DFT results

* tetragonal BaTiO3 (P4mm), interstitial F: DD-RSH-CAM (remark: the perfect host is probably unstable at 0 K; a lower state may be missing; the guest may have taken a host atom's site; a further charge may be stable; this method missed its lab check) most positive stable charge 2 e
* thermal Ru ALD (precursor: Ru(cymene)(chd), reactant: CH₃CH₂OH, substrate: Ru(0001)), doses: 10 Pa for 2 s then 100 Pa for 10 s, with 5 s purges, chd: 1,3-cyclohexadiene, cymene: p-cymene: a mean-field microkinetic model on optB88-vdW//rev-vdW-DF2 (worse than guessing on published processes) (remark: this model missed its lab check; the model has no sink for the precursor's carbon, so any that stays limits growth; no growth of Ru, with solid C favoured; that may be false, as this functional puts deposition too far uphill) net areal density of Ru atoms added per cycle at 100 °C 0.00 atoms/nm², net areal density of Ru atoms added per cycle at 200 °C 0.00 atoms/nm², net areal density of Ru atoms added per cycle at 300 °C 0.00 atoms/nm², net areal density of Ru atoms added per cycle at 400 °C 0.00 atoms/nm²
* orthorhombic hafnium oxide HfO₂ (Pca2₁), Oᵢ, charge +1, spin 1/2, about C1 symmetry, nucleus: Hf with 8 O at 2.04 to 2.30 Å, 2.19 Å from the atom with the most spin: PBEsol on HSE06 geometries (remark: this charge is never the stable one; the electron may be partly the host's own) net unpaired spin inside the atomic Voronoi polyhedron -0.005 electrons
* cubic magnesium oxide MgO (Fm3̄m), struck Mg lattice atom, E_PKA = 117 eV, single run, coordination 6 O, 184-atom box, 0 K, recoil angle ≈3° to [100] and 3° to a PKA-to-neighbor bond vector, impact parameter b = 0.1 Å for O 2.1 Å ahead: DFT (r2SCAN) (remark: not checked against measurements) maximum potential energy along the trajectory relative to the perfect crystal 69.73 eV
* hexagonal vanadium aluminum carbide V₂AlC (P6₃/mmc), vacancy-mediated migration of Co, on the Al sublattice, in a pair with one Al vacancy: PBEsol on r²SCAN geometries (remark: the same calculation in r2SCAN missed its lab check) Q at fixed vacancy concentration 0.95 eV
* aqueous-phase [CrCl₂(OH)₂(H₂O)₂]−, S = 3/2 state in an octahedral environment: ωB97M-V/SMD//B3LYP-D4 with no outer waters bond order between chromium and chlorine from Wiberg analysis 0.44, Cr–OH Wiberg bond index (min) 0.60, WBI_max(Cr–OH) 0.62, smallest WBI between Cr and a coordinated water molecule 0.21, largest Cr–water Wiberg bond order 0.22
* cyclo[C(O)CH2CHCHCHCHCHCH] adsorbed on Cu(111): optB88-vdW//rev-vdW-DF2 (remark: the same calculation in rev-vdW-DF2 missed its lab check on binding energies) ΔG_ads (harmonic approximation, 200 °C, 10 Pa) 0.26 eV, ΔG_ads (harmonic approximation, 300 °C, 10 Pa) 0.56 eV, ΔG_ads (harmonic approximation, 400 °C, 10 Pa) 0.84 eV
* hexagonal gallium nitride GaN (P6₃mc), beryllium on the gallium site at the (101̄0) inversion domain boundary (IDB*), in the q = -1 charge state: HSE06 on r²SCAN geometries (remark: not checked against measurements) E_seg at the site nearest the fault plane, negative for binding -0.153 eV
* isolated neutral Mg–Zr atom pair, ΔE = E_pair − ΣE_atom, lowest electronic state identified: scalar-relativistic r²SCAN (remark: not checked against measurements; r2SCAN's free Zr atom has a configuration that isn't the lowest in CCSD(T)) interaction potential at an internuclear distance of 0.9 Å 140.6 eV, interaction potential at an internuclear distance of 1 Å 97.51 eV, interaction potential at an internuclear distance of 1.1 Å 66.69 eV, interaction potential at an internuclear distance of 1.2 Å 45.42 eV, interaction potential at an internuclear distance of 1.3 Å 31.01 eV, interaction potential at an internuclear distance of 1.4 Å 21.40 eV
* SiFN(CH₃)₂* dissociation to N(CH₃)₂* + SiF* on CoSi₂(111)-Si: harmonic transition-state theory on RPBE//rev-vdW-DF2 log₁₀ of the forward rate constant k_f (s⁻¹) at 200 °C 10.3, log₁₀ of the forward rate constant k_f (s⁻¹) at 300 °C 10.7, log₁₀ of the forward rate constant k_f (s⁻¹) at 400 °C 11.1, log10 of the backward rate constant in site⁻¹ s⁻¹ at 300 °C and unit coverages 10.7
* gas-phase dissociative electron attachment e⁻ + InH2(OMe) → InH(OMe)⁻ + H: PBE0-D3(BJ)//ωB97X-D3(BJ) (remark: not checked against measurements) reaction threshold energy from thermochemistry at 0 K 1.05 eV
* regular network Hf-O bond near the interface of a-SiO₂ with an a-HfO₂ overlayer, 2.1 Å into the amorphous HfO2 from interface 1, total charge 0, reaction: Hf-O + HF → Hf-F + H-O: HISS (remark: one path at one site in one model; the end is hardly a minimum; not checked against measurements) E_a,rev 0.03 eV, reaction energy ΔE_r (E_FS − E_IS) 1.12 eV
* second Si–N cleavage intermediate of SiF₃-NHSiH₃ (SiN_x cluster model) in aqueous medium with NH₃ as the attacking reagent, 3 further explicit waters, etchant at 1 mol/L, associative path; at this point: adduct: B3LYP-D4/C-PCM silicon–nitrogen separation along the bond to the leaving group 1.962 angstrom, interatomic distance between Si and O in the new bond 1.635 angstrom, angle θ between the newly formed bond and the bond to the leaving group (LG) 88 °
* gaseous Mg(vinyl)Cl: PBE0-D3(BJ) dipole moment 2.08 D, HOMO energy level -7.65 eV, computed ε_LUMO − ε_HOMO 6.50 eV, zero-point energy (ZPE) 111.0 kJ mol⁻¹, standard molar entropy at 298 K 319 J/(mol K), harmonic vibrational frequency of the most intense IR band 631 1/cm
* interstitial H near the interface of SiO2 on Si0.75Ge0.25(110) strained to Si, 0.6 Å into the Si0.75Ge0.25 from interface 2, bonded to 1 O at charge +1, bonded to 1 Si at charge -1: hybrid DFT (HSE06) (remark: one site in one model) net spin moment, q = -1 0.00 Bohr magnetons, nearest-neighbour distance of the H atom (H–Si), q = -1 1.515 angstrom, IAO charge of the H atom, charge state -1 -0.16 e
* an O vacancy with added H and F near the interface of amorphous SiO2 on amorphous InGaZnO4, 5.6 Å into the amorphous SiO2 from interface 1: DFT (r2SCAN) (remark: one site in one model; not checked against measurements) binding energy (positive if bound) relative to a free H atom and a free F atom (charge +2 before and after) 8.21 eV, binding energy (positive if bound) relative to a free H atom and a free F atom (charge 0 before and after) 7.94 eV, binding energy (positive if bound) relative to a free H atom and a free F atom (Fermi level at the VBM of amorphous InGaZnO4) 8.21 eV, binding energy (positive if bound) relative to a free H atom and a free F atom (Fermi level at mid-gap of amorphous InGaZnO4) 8.21 eV, binding energy (positive if bound) relative to a free H atom and a free F atom (Fermi level at the CBM of amorphous InGaZnO4) 8.21 eV